Crystal	System	Method	Remark	Eb = (E_slab + n E_atom − E_cluster/slab)/n [eV]	Splitting energy into 2-atom + 2-atom adsorbed clusters [eV]
4-atom Sb cluster on the clean buckled-dimer Si(100)-p(2×2) surface	lowest-energy isomer identified, without surface reaction	rev-vdW-DF2	the same calculation in r2SCAN+rVV10 missed its lab check	3.57	-0.63